First-principles data

La3 Mg1 O1 [Pmmm] by r²SCAN+rVV10 => interband imaginary permittivity ε″ at 3 eV 6.4, interband imaginary permittivity ε″ at 5 eV 4.5